Relaxed structures from a DFT study of a vacancy of Ga in GaSb (F-43m)

They can include metastable forms and reference structures, such as a clean host or a free molecule. Learned potentials proposed many of the starting structures, and made any amorphous part.

A periodic cell (Ga127Sb128, charge -1, net moment 2 μB), relaxed in r2SCAN:
255
Lattice="-12.2643 12.2643 12.2643 12.2643 -12.2643 12.2643 12.2643 12.2643 -12.2643" pbc="T T T"
Sb 10.729 7.663 -7.666
Ga 15.327 6.134 -6.13
Ga 12.261 9.196 -6.134
Ga 9.196 12.261 -6.134
Ga 6.133 15.327 -6.13
Sb 16.863 4.601 -4.598
Sb 7.662 7.663 -4.602
Sb 13.796 7.668 -4.596
Sb 10.728 10.729 -4.602
Sb 7.667 13.796 -4.597
Sb 4.6 16.864 -4.598
Ga 15.33 3.067 -3.065
Ga 6.123 6.124 -3.076
Ga 12.26 6.13 -3.068
Ga 9.193 9.194 -3.07
Ga 6.129 12.261 -3.068
Ga 12.256 12.257 -3.06
Ga 3.067 15.331 -3.065
Sb 16.865 1.533 -1.534
Sb 7.662 4.598 -1.536
Sb 13.797 4.601 -1.531
Sb 4.598 7.663 -1.536
Sb 10.728 7.662 -1.535
Sb 7.661 10.729 -1.536
Sb 4.601 13.798 -1.532
Sb 1.532 16.866 -1.534
Ga 6.129 3.063 -0.006
Ga 12.262 3.066 -0.001
Ga 18.401 3.067 -0.004
Ga 3.062 6.13 -0.006
Ga 9.195 6.13 -0.003
Ga 15.327 6.139 0.004
Ga 6.129 9.196 -0.003
Ga 12.256 9.203 -0.007
Ga 3.066 12.263 -0.001
Ga 9.202 12.257 -0.007
Ga 6.139 15.327 0.004
Ga 3.067 18.402 -0.004
Sb 4.601 -1.534 1.533
Sb 22.993 -1.535 1.533
Sb 1.532 1.533 1.531
Sb 7.665 1.533 1.533
Sb 13.796 1.531 1.533
Sb 19.93 1.533 1.533
Sb -1.534 4.601 1.533
Sb 4.598 4.598 1.531
Sb 10.732 4.601 1.534
Sb 16.865 4.602 1.532
Sb 1.532 7.666 1.533
Sb 7.666 7.666 1.532
Sb 13.798 7.678 1.535
Sb 4.601 10.732 1.534
Sb 10.74 10.741 1.532
Sb 1.531 13.796 1.533
Sb 7.677 13.799 1.535
Sb 4.602 16.866 1.532
Sb 1.533 19.931 1.533
Ga 3.066 -3.065 3.068
Ga -0.001 -0.001 3.067
Ga 6.136 -0.004 3.068
Ga 12.265 -0.005 3.07
Ga 18.394 -0.006 3.063
Ga -3.065 3.066 3.068
Ga 3.065 3.066 3.066
Ga 9.198 3.067 3.067
Ga 15.33 3.066 3.066
Ga -0.005 6.137 3.068
Ga 6.132 6.133 3.063
Ga 12.267 6.139 3.063
Ga 3.067 9.199 3.067
Ga 9.205 9.206 3.056
Ga -0.005 12.266 3.07
Ga 6.139 12.268 3.063
Ga 3.065 15.33 3.066
Ga -0.006 18.395 3.063
Sb 4.599 -4.598 4.602
Sb 1.533 -1.531 4.602
Sb 7.673 -1.542 4.601
Sb 13.8 -1.542 4.596
Sb 19.927 -1.535 4.599
Sb -1.532 1.534 4.602
Sb 4.6 1.532 4.603
Sb 10.729 1.533 4.602
Sb 16.862 1.531 4.599
Sb -4.599 4.6 4.602
Sb 1.531 4.601 4.603
Sb 7.665 4.601 4.6
Sb 13.795 4.602 4.601
Sb -1.542 7.674 4.601
Sb 4.6 7.665 4.6
Sb 10.735 7.674 4.598
Sb 1.532 10.73 4.602
Sb 7.673 10.735 4.598
Sb -1.542 13.8 4.596
Sb 4.602 13.796 4.601
Sb 1.531 16.863 4.599
Ga 6.13 -3.063 6.138
Ga 12.266 -3.078 6.13
Ga 18.388 -3.076 6.124
Ga 3.062 0.004 6.14
Ga 9.194 0.001 6.138
Ga 15.326 -0.005 6.13
Ga 0.003 3.063 6.14
Ga 6.13 3.07 6.138
Ga 12.259 3.068 6.138
Ga -3.063 6.131 6.138
Ga 3.07 6.131 6.138
Ga 9.2 6.137 6.131
Ga 15.334 6.137 6.131
Ga 0.001 9.195 6.138
Ga 6.136 9.201 6.131
Ga 12.279 9.22 6.114
Ga -3.078 12.266 6.13
Ga 3.067 12.26 6.138
Ga 9.219 12.279 6.114
Ga -0.006 15.327 6.13
Ga 6.136 15.335 6.131
Ga -3.076 18.389 6.124
Sb 7.667 -4.6 7.665
Sb 13.803 -4.612 7.651
Sb 4.597 -1.528 7.675
Sb 10.731 -1.535 7.665
Sb 16.862 -1.535 7.663
Sb 1.534 1.535 7.679
Sb 7.656 1.533 7.675
Sb 13.796 1.533 7.666
Sb -1.529 4.597 7.675
Sb 4.594 4.594 7.676
Sb 10.721 4.601 7.674
Sb -4.6 7.668 7.665
Sb 1.533 7.657 7.675
Sb 7.664 7.664 7.668
Sb 13.797 7.674 7.657
Sb -1.536 10.731 7.665
Sb 4.6 10.722 7.675
Sb 10.736 10.737 7.658
Sb -4.612 13.803 7.652
Sb 1.533 13.797 7.666
Sb 7.673 13.797 7.658
Sb -1.536 16.863 7.663
Ga 6.13 -6.127 9.201
Ga 12.266 -6.135 9.186
Ga 3.055 -3.057 9.208
Ga 9.194 -3.063 9.202
Ga 15.327 -3.076 9.189
Ga 6.112 0.016 9.222
Ga 12.261 0 9.2
Ga -3.057 3.056 9.208
Ga 3.065 3.065 9.229
Ga 9.179 3.07 9.217
Ga -6.128 6.131 9.201
Ga 0.015 6.113 9.222
Ga 6.128 6.129 9.209
Ga 12.265 6.137 9.196
Ga -3.064 9.194 9.202
Ga 3.069 9.179 9.217
Ga 9.201 9.201 9.194
Ga -6.135 12.266 9.186
Ga -0.001 12.261 9.2
Ga 6.137 12.265 9.196
Ga -3.076 15.328 9.189
Sb 7.674 -7.663 10.722
Sb 13.8 -7.669 10.722
Sb 4.597 -4.59 10.736
Sb 10.731 -4.6 10.729
Sb 1.532 -1.521 10.744
Sb 7.657 -1.527 10.737
Sb 13.796 -1.536 10.728
Sb -1.522 1.532 10.744
Sb 10.725 1.534 10.736
Sb -4.591 4.597 10.736
Sb -7.664 7.674 10.722
Sb -1.528 7.658 10.737
Sb 10.729 7.665 10.731
Sb -4.6 10.731 10.729
Sb 1.533 10.725 10.736
Sb 7.664 10.729 10.731
Sb -7.669 13.8 10.722
Sb -1.536 13.797 10.729
Sb 4.577 1.529 10.776
Sb 1.528 4.578 10.776
Sb 7.634 4.593 10.761
Sb 4.592 7.634 10.761
Ga 12.266 -9.195 12.259
Ga 9.195 -6.127 12.265
Ga 12.261 -3.065 12.264
Ga 6.113 -3.044 12.28
Ga 9.183 0.01 12.275
Ga 2.957 0.071 12.336
Ga 0.069 2.957 12.336
Ga 6.052 3.108 12.339
Ga 12.259 3.07 12.267
Ga -3.045 6.114 12.28
Ga 3.108 6.052 12.339
Ga 9.187 6.13 12.266
Ga -6.128 9.196 12.265
Ga 0.009 9.183 12.275
Ga 6.13 9.187 12.266
Ga 12.264 9.2 12.261
Ga -9.195 12.266 12.259
Ga -3.066 12.262 12.264
Ga 3.069 12.259 12.267
Ga 9.199 12.265 12.261
Sb 7.657 -4.59 13.798
Sb 4.577 -1.491 13.793
Sb 10.725 -1.529 13.798
Sb 7.637 1.539 13.803
Sb -1.492 4.578 13.793
Sb 10.722 4.596 13.8
Sb 1.538 7.638 13.802
Sb -4.591 7.658 13.798
Sb 7.654 7.655 13.803
Sb -1.53 10.725 13.798
Sb 4.595 10.722 13.8
Sb 1.727 1.729 13.999
Sb 4.452 4.452 13.993
Ga 0.066 0.067 15.22
Ga 6.131 -6.128 15.335
Ga 3.065 -3.037 15.33
Ga 9.179 -3.048 15.334
Ga -3.038 3.065 15.33
Ga 9.171 3.07 15.334
Ga -6.128 6.131 15.335
Ga 6.081 6.081 15.281
Ga -3.049 9.18 15.334
Ga 3.069 9.171 15.334
Ga 9.19 9.19 15.328
Ga 6.055 0.071 15.37
Ga 0.07 6.055 15.369
Sb 4.455 1.72 16.718
Sb 1.719 4.455 16.718
Sb 1.526 -1.492 16.842
Sb -1.493 1.527 16.842
Sb 4.594 -4.59 16.859
Sb 7.635 -1.505 16.857
Sb -4.591 4.595 16.859
Sb 7.644 4.606 16.868
Sb -1.505 7.635 16.857
Sb 4.605 7.644 16.867
Ga 3.104 0.071 18.317
Ga 6.08 3.021 18.343
Ga 0.07 3.104 18.317
Ga 3.022 6.08 18.342
Ga 6.128 -3.056 18.393
Ga -3.057 6.129 18.393
Sb 4.592 -1.504 19.898
Sb 1.537 1.538 19.902
Sb -1.505 4.592 19.899
Sb 4.604 4.604 19.908
Ga 3.069 -3.048 21.443
Ga 0.009 0.01 21.447
Ga -3.048 3.069 21.443
Ga 3.069 3.07 21.435
Sb 1.533 -1.529 22.989
Sb -1.53 1.534 22.989

A periodic cell (Ga127Sb128, charge -2, net moment 1 μB), relaxed in r2SCAN:
255
Lattice="-12.2643 12.2643 12.2643 12.2643 -12.2643 12.2643 12.2643 12.2643 -12.2643" pbc="T T T"
Ga 12.258 12.265 -9.193
Sb 10.724 7.672 -7.663
Sb 10.72 13.802 -7.67
Ga 9.202 6.13 -6.124
Ga 15.335 6.129 -6.123
Ga 12.266 9.193 -6.124
Ga 9.183 12.269 -6.137
Sb 4.602 4.599 -4.597
Sb 10.739 4.598 -4.585
Sb 16.86 4.596 -4.584
Sb 7.664 7.67 -4.6
Sb 13.798 7.657 -4.585
Sb 10.726 10.732 -4.599
Sb 7.636 13.809 -4.627
Ga 3.066 3.065 -3.065
Ga 6.14 6.13 -3.061
Ga 9.205 9.191 -3.059
Ga 6.127 12.269 -3.081
Ga 12.266 12.256 -3.061
Ga 9.181 15.327 -3.083
Ga 6.115 18.383 -3.085
Ga 9.216 3.054 -3.048
Ga 15.334 3.062 -3.029
Ga 12.288 6.108 -3.034
Ga 15.342 9.18 -3.047
Sb 4.601 1.531 -1.532
Sb 10.759 1.538 -1.505
Sb 16.858 1.537 -1.485
Sb 22.988 1.535 -1.531
Sb 1.531 4.599 -1.533
Sb 7.678 4.598 -1.525
Sb 13.812 4.583 -1.478
Sb 19.919 4.595 -1.524
Sb 16.857 7.636 -1.504
Sb 4.601 7.673 -1.54
Sb 10.741 7.654 -1.522
Sb 7.664 10.732 -1.538
Sb 13.798 10.717 -1.524
Sb 4.594 13.802 -1.544
Sb 10.724 13.795 -1.54
Sb 7.659 16.863 -1.54
Sb 4.596 19.927 -1.54
Ga 3.063 0 0.001
Ga 21.443 0.016 0.013
Ga 6.14 3.061 0.003
Ga 3.067 6.135 -0.003
Ga 9.23 6.108 0.025
Ga 6.14 9.194 0.002
Ga 12.288 9.166 0.025
Ga 3.071 12.265 -0.006
Ga 9.202 12.256 0.002
Ga 6.13 15.325 -0.006
Ga 3.061 18.393 -0.009
Ga 15.233 0.071 0.062
Ga 12.355 2.978 0.091
Ga 18.325 3.162 0.062
Ga 15.417 6.04 0.092
Sb 4.6 -1.532 1.533
Sb 10.739 -1.523 1.537
Sb 16.846 -1.5 1.52
Sb 22.988 -1.527 1.534
Sb 1.529 1.534 1.535
Sb 7.68 1.536 1.536
Sb 19.897 1.549 1.52
Sb 4.603 4.601 1.532
Sb 10.785 4.584 1.549
Sb 13.812 7.611 1.549
Sb 1.531 7.665 1.533
Sb 7.678 7.657 1.535
Sb -1.534 10.732 1.532
Sb 4.602 10.73 1.533
Sb 10.739 10.717 1.535
Sb 1.534 13.798 1.53
Sb 7.666 13.794 1.533
Sb -1.533 16.864 1.532
Sb 4.598 16.862 1.53
Sb 1.532 19.929 1.532
Sb 14.002 1.692 1.739
Sb 16.706 4.393 1.739
Ga 12.325 0.071 2.97
Ga 18.325 6.07 2.97
Ga 3.067 -3.067 3.066
Ga 15.329 -3.032 3.066
Ga 21.445 -3.049 3.07
Ga 6.141 0.003 3.061
Ga 18.327 0.069 3.085
Ga 3.066 3.066 3.066
Ga 9.234 3.062 3.07
Ga 21.428 3.067 3.066
Ga -0.01 6.128 3.062
Ga 6.14 6.129 3.071
Ga 3.066 9.197 3.068
Ga 9.216 9.18 3.078
Ga 15.334 9.162 3.071
Ga 0 12.264 3.064
Ga 6.135 12.261 3.071
Ga 12.267 12.256 3.071
Ga -3.066 15.329 3.066
Ga 3.065 15.331 3.066
Ga -0.004 18.4 3.068
Ga 12.355 6.041 3.155
Sb 14.002 4.393 4.441
Sb 16.722 1.675 4.458
Sb 4.6 -4.6 4.602
Sb 10.733 -4.592 4.597
Sb 16.858 -4.588 4.595
Sb 1.533 -1.535 4.602
Sb 7.674 -1.527 4.598
Sb 13.783 -1.5 4.582
Sb 19.9 -1.504 4.588
Sb 4.603 1.533 4.6
Sb 10.778 1.537 4.595
Sb 1.529 4.598 4.599
Sb 7.68 4.596 4.596
Sb 19.897 4.613 4.583
Sb 10.759 7.637 4.594
Sb 16.859 7.618 4.595
Sb -1.54 7.663 4.597
Sb 4.601 7.665 4.601
Sb 1.532 10.732 4.601
Sb 7.672 10.724 4.602
Sb 13.8 10.716 4.596
Sb -1.533 13.796 4.602
Sb 4.599 13.797 4.604
Sb 10.731 13.795 4.601
Sb -4.598 16.863 4.602
Sb 1.531 16.865 4.604
Ga 9.201 -6.126 6.129
Ga 15.335 -6.126 6.131
Ga 6.14 -3.06 6.128
Ga 18.391 -3.051 6.128
Ga 12.277 -3.047 6.116
Ga 3.07 -0.004 6.136
Ga 9.224 0.022 6.11
Ga 15.349 0.069 6.063
Ga 18.327 3.047 6.064
Ga -0.007 3.061 6.131
Ga 6.141 3.071 6.129
Ga 12.325 3.163 6.061
Ga -3.085 6.119 6.116
Ga 3.063 6.131 6.132
Ga 9.206 6.137 6.137
Ga 15.233 6.07 6.061
Ga -0.006 9.194 6.129
Ga 6.127 9.204 6.141
Ga 12.258 9.189 6.137
Ga -3.072 12.256 6.128
Ga 3.06 12.268 6.142
Ga 9.192 12.268 6.141
Ga -6.129 15.326 6.136
Ga 0.002 15.325 6.141
Ga 6.128 15.335 6.142
Sb 16.851 -1.504 7.636
Sb 13.783 1.55 7.633
Sb 16.846 4.613 7.633
Sb 10.731 -7.664 7.665
Sb 7.666 -4.597 7.665
Sb 13.797 -4.592 7.659
Sb 4.601 -1.54 7.673
Sb 10.736 -1.526 7.658
Sb 1.533 1.53 7.667
Sb 7.674 1.534 7.659
Sb -1.54 4.599 7.66
Sb 4.6 4.599 7.665
Sb 10.739 4.595 7.655
Sb -4.607 7.66 7.658
Sb 1.531 7.665 7.665
Sb 7.663 7.668 7.667
Sb 13.801 7.657 7.655
Sb -1.536 10.73 7.664
Sb 4.597 10.738 7.675
Sb 10.728 10.732 7.667
Sb -4.593 13.795 7.672
Sb 1.535 13.801 7.681
Sb 7.658 13.799 7.675
Ga 9.19 -9.188 9.205
Ga 6.136 -6.127 9.207
Ga 12.266 -6.126 9.195
Ga 9.205 -3.058 9.191
Ga 15.334 -3.049 9.181
Ga 6.14 0.004 9.193
Ga 12.277 0.016 9.179
Ga 3.067 3.066 9.2
Ga 9.205 3.077 9.191
Ga 15.329 3.067 9.164
Ga -0.006 6.129 9.195
Ga 6.128 6.138 9.202
Ga 12.257 6.138 9.188
Ga -3.075 9.191 9.191
Ga 3.055 9.206 9.205
Ga 9.19 9.206 9.205
Ga 15.319 9.191 9.191
Ga -6.137 12.256 9.193
Ga -0.006 12.26 9.207
Ga 6.109 12.287 9.225
Ga 12.258 12.267 9.202
Sb 10.732 -4.597 10.729
Sb 7.666 -1.532 10.729
Sb 13.797 -1.527 10.725
Sb 4.6 1.53 10.732
Sb 10.733 1.535 10.725
Sb 1.532 4.6 10.732
Sb 7.664 4.601 10.732
Sb 13.798 4.598 10.717
Sb -1.536 7.664 10.729
Sb 4.596 7.672 10.734
Sb 10.728 7.668 10.733
Sb -10.733 10.732 10.732
Sb -4.601 10.73 10.729
Sb 1.537 10.742 10.74
Sb 7.657 10.739 10.736
Ga 12.255 -9.194 12.268
Ga 9.187 -6.126 12.258
Ga 6.136 -3.075 12.259
Ga 12.266 -3.062 12.259
Ga 3.07 -0.009 12.268
Ga 9.201 0.003 12.259
Ga -0.004 3.065 12.261
Ga 6.132 3.069 12.265
Ga 12.267 3.07 12.255
Ga -3.07 6.129 12.259
Ga 3.061 6.141 12.268
Ga 9.194 6.138 12.267
Ga -6.136 9.194 12.259
Ga -0.007 9.209 12.258
Ga 6.115 9.217 12.278
Ga 12.258 9.202 12.267
Ga -3.058 12.26 12.259
Sb 10.716 -7.667 13.799
Sb 7.654 -4.608 13.802
Sb 4.595 -1.548 13.8
Sb 1.531 1.528 13.796
Sb 7.664 1.531 13.798
Sb -1.533 4.6 13.797
Sb 4.598 4.602 13.799
Sb -4.6 7.665 13.796
Sb 1.534 7.68 13.799
Sb 7.659 7.672 13.798
Ga 9.19 -3.073 15.32
Ga 6.128 -0.009 15.326
Ga -3.066 3.066 15.332
Ga 3.065 3.066 15.331
Ga -6.133 6.131 15.328
Ga 0.003 6.141 15.326
Ga 6.13 6.138 15.336
Ga -3.06 9.206 15.32
Sb 7.658 -1.543 16.862
Sb 4.599 1.528 16.864
Sb -4.6 4.599 16.866
Sb 1.534 4.602 16.863
Ga 6.109 -3.092 18.374
Ga 3.06 -0.009 18.394
Ga 0 3.069 18.397
Sb 4.597 -1.543 19.923
Sb 1.532 1.531 19.929

A periodic cell (Ga127Sb128, charge -3), relaxed in r2SCAN:
255
Lattice="-12.2643 12.2643 12.2643 12.2643 -12.2643 12.2643 12.2643 12.2643 -12.2643" pbc="T T T"
Ga 9.186 9.21 -9.184
Ga 12.252 12.268 -9.192
Sb 10.729 7.667 -7.663
Sb 13.794 10.732 -7.664
Sb 10.712 13.801 -7.668
Ga 9.204 6.127 -6.122
Ga 15.336 6.129 -6.121
Ga 6.137 9.211 -6.126
Ga 12.268 9.192 -6.122
Ga 9.185 12.259 -6.126
Sb 4.6 4.601 -4.599
Sb 10.737 4.597 -4.587
Sb 16.86 4.596 -4.581
Sb 7.667 7.665 -4.597
Sb 13.799 7.659 -4.587
Sb 10.731 10.729 -4.597
Sb 7.647 13.806 -4.617
Ga 3.065 3.066 -3.066
Ga 6.141 6.127 -3.06
Ga 3.079 9.21 -3.078
Ga 9.208 9.187 -3.055
Ga 6.137 12.259 -3.078
Ga 12.268 12.255 -3.06
Ga 9.186 15.316 -3.077
Ga 6.106 18.372 -3.097
Ga 15.33 3.066 -3.023
Ga 12.289 6.107 -3.035
Sb 4.595 13.801 -1.551
Sb 4.6 1.532 -1.533
Sb 10.748 1.541 -1.516
Sb 16.855 1.54 -1.482
Sb 22.983 1.535 -1.526
Sb 7.676 4.597 -1.526
Sb 13.804 4.592 -1.482
Sb 19.911 4.591 -1.516
Sb 16.855 7.648 -1.516
Sb 4.601 7.667 -1.534
Sb 10.74 7.655 -1.523
Sb 7.667 10.729 -1.533
Sb 13.799 10.72 -1.526
Sb 10.729 13.795 -1.534
Sb 7.658 16.862 -1.545
Sb 4.596 19.923 -1.545
Ga 3.061 0 0
Ga 21.431 0.025 0.025
Ga 6.142 3.06 0.003
Ga 3.07 6.132 0
Ga 9.228 6.107 0.025
Ga 6.141 9.192 0.005
Ga 12.289 9.167 0.025
Ga 3.071 12.268 -0.011
Ga 9.204 12.255 0.005
Ga 6.128 15.324 -0.011
Ga 3.059 18.393 -0.011
Ga 15.236 0.08 0.08
Ga 12.343 2.973 0.08
Ga 18.316 3.16 0.08
Ga 15.423 6.052 0.08
Sb 4.6 -1.533 1.532
Sb 10.748 -1.515 1.541
Sb 16.855 -1.482 1.54
Sb 22.983 -1.526 1.535
Sb 1.527 1.534 1.534
Sb 7.682 1.536 1.536
Sb 19.878 1.54 1.54
Sb 4.604 4.598 1.534
Sb 10.782 4.592 1.54
Sb 13.804 7.614 1.54
Sb 1.53 7.665 1.532
Sb 7.676 7.659 1.535
Sb 4.6 10.732 1.531
Sb 10.737 10.72 1.535
Sb 1.533 13.799 1.527
Sb 7.664 13.796 1.531
Sb 4.597 16.862 1.527
Sb 1.531 19.93 1.531
Sb 13.987 1.723 1.723
Sb 16.672 4.409 1.723
Ga 12.343 0.08 2.973
Ga 18.316 6.052 2.973
Ga 3.065 -3.066 3.066
Ga 15.33 -3.022 3.066
Ga 6.142 0.004 3.06
Ga 3.065 3.066 3.066
Ga 9.241 3.066 3.066
Ga 21.418 3.066 3.066
Ga -0.012 6.129 3.06
Ga 6.142 6.129 3.072
Ga 3.065 9.198 3.066
Ga 9.209 9.187 3.08
Ga 15.33 9.155 3.066
Ga -0.001 12.265 3.062
Ga 6.131 12.265 3.071
Ga 12.267 12.253 3.072
Ga -3.067 15.331 3.066
Ga 3.065 15.331 3.066
Ga -0.001 18.397 3.071
Ga 18.316 0.08 3.159
Ga 12.343 6.053 3.159
Sb 16.672 1.724 4.409
Sb 13.987 4.409 4.409
Sb 4.6 -4.599 4.601
Sb 10.737 -4.587 4.597
Sb 16.86 -4.581 4.596
Sb 7.676 -1.526 4.597
Sb 13.804 -1.482 4.592
Sb 19.911 -1.515 4.591
Sb 4.604 1.534 4.598
Sb 10.781 1.54 4.592
Sb 1.527 4.598 4.598
Sb 7.682 4.596 4.596
Sb 19.878 4.592 4.592
Sb 10.748 7.648 4.591
Sb 16.855 7.614 4.592
Sb -1.546 7.659 4.597
Sb 4.6 7.665 4.601
Sb 1.531 10.732 4.601
Sb 7.666 10.73 4.602
Sb 13.799 10.713 4.596
Sb -1.534 13.796 4.601
Sb 4.597 13.799 4.605
Sb 10.731 13.796 4.601
Sb -4.6 16.866 4.601
Sb 1.533 16.862 4.605
Ga 9.204 -6.122 6.127
Ga 15.336 -6.121 6.129
Ga 6.141 -3.059 6.127
Ga 12.289 -3.035 6.107
Ga 3.07 0 6.132
Ga 9.228 0.025 6.107
Ga 15.423 0.08 6.052
Ga 18.316 2.973 6.052
Ga -0.012 3.06 6.129
Ga 6.142 3.073 6.129
Ga 12.343 3.16 6.052
Ga -3.098 6.107 6.107
Ga 3.061 6.132 6.132
Ga 9.21 6.138 6.138
Ga 15.236 6.053 6.052
Ga -0.011 9.192 6.127
Ga 6.126 9.205 6.142
Ga 12.258 9.186 6.138
Ga -3.074 12.255 6.127
Ga 3.059 12.268 6.143
Ga 9.191 12.269 6.142
Ga -6.133 15.326 6.132
Ga 0.003 15.324 6.143
Ga 6.128 15.337 6.143
Sb 16.855 -1.515 7.648
Sb 13.804 1.54 7.614
Sb 10.748 4.591 7.648
Sb 16.855 4.592 7.614
Sb 13.805 7.648 7.648
Sb 10.729 -7.662 7.666
Sb 7.667 -4.596 7.665
Sb 13.798 -4.587 7.658
Sb 4.601 -1.534 7.666
Sb 10.74 -1.523 7.655
Sb 1.53 1.532 7.665
Sb 7.676 1.535 7.658
Sb -1.546 4.597 7.658
Sb 4.6 4.601 7.665
Sb -4.61 7.655 7.655
Sb 1.53 7.667 7.666
Sb 7.664 7.668 7.668
Sb -1.536 10.729 7.665
Sb 4.596 10.738 7.677
Sb 10.728 10.732 7.668
Sb -4.599 13.795 7.666
Sb 1.535 13.801 7.683
Sb 7.658 13.8 7.677
Ga 9.186 -9.184 9.21
Ga 6.137 -6.126 9.211
Ga 12.268 -6.122 9.192
Ga 3.079 -3.077 9.21
Ga 9.208 -3.055 9.187
Ga 6.141 0.005 9.192
Ga 12.289 0.025 9.167
Ga 3.065 3.066 9.198
Ga 9.209 3.08 9.187
Ga 15.33 3.066 9.155
Ga -0.011 6.127 9.192
Ga 6.126 6.142 9.205
Ga 12.258 6.138 9.186
Ga -3.078 9.187 9.187
Ga 3.051 9.21 9.21
Ga 9.186 9.21 9.209
Ga 15.315 9.187 9.187
Ga -6.138 12.255 9.192
Ga -0.007 12.259 9.211
Ga 6.106 12.29 9.229
Ga 12.254 12.269 9.205
Ga -3.056 15.316 9.21
Sb 13.794 -7.664 10.731
Sb 10.731 -4.596 10.729
Sb 7.667 -1.532 10.729
Sb 13.799 -1.526 10.719
Sb 4.6 1.531 10.731
Sb 10.737 1.535 10.719
Sb 1.531 4.601 10.731
Sb 7.666 4.602 10.73
Sb 13.799 4.596 10.713
Sb -1.536 7.665 10.729
Sb 4.596 7.677 10.738
Sb 10.728 7.668 10.732
Sb -4.601 10.729 10.729
Sb 1.54 10.749 10.749
Sb 7.654 10.741 10.741
Sb 13.794 10.73 10.73
Ga 12.252 -9.192 12.268
Ga 9.185 -6.126 12.259
Ga 6.137 -3.078 12.259
Ga 12.268 -3.059 12.255
Ga 3.071 -0.011 12.268
Ga 9.204 0.005 12.254
Ga -0.001 3.062 12.264
Ga 6.131 3.071 12.264
Ga 12.267 3.073 12.253
Ga -3.074 6.127 12.255
Ga 3.059 6.143 12.268
Ga 9.191 6.142 12.269
Ga -6.138 9.192 12.255
Ga -0.007 9.211 12.259
Ga 6.106 9.229 12.29
Ga 12.254 9.205 12.269
Ga -3.055 12.259 12.259
Sb 10.712 -7.668 13.8
Sb 7.647 -4.616 13.805
Sb 4.595 -1.551 13.8
Sb 10.729 -1.534 13.795
Sb 1.533 1.528 13.799
Sb 7.664 1.531 13.796
Sb -1.534 4.601 13.796
Sb 4.597 4.605 13.799
Sb 10.731 4.601 13.795
Sb -4.599 7.667 13.795
Sb 1.535 7.683 13.8
Sb 7.658 7.677 13.799
Ga 9.186 -3.077 15.316
Ga 6.128 -0.011 15.324
Ga -3.067 3.066 15.33
Ga 3.065 3.066 15.33
Ga -6.133 6.132 15.326
Ga 0.003 6.143 15.324
Ga 6.128 6.143 15.337
Ga -3.056 9.21 15.316
Sb 7.658 -1.545 16.861
Sb 4.597 1.528 16.862
Sb -4.6 4.601 16.865
Sb 1.533 4.605 16.862
Ga 6.106 -3.097 18.371
Ga 3.059 -0.011 18.393
Ga -0.001 3.071 18.396
Sb 4.596 -1.545 19.923
Sb 1.531 1.531 19.929
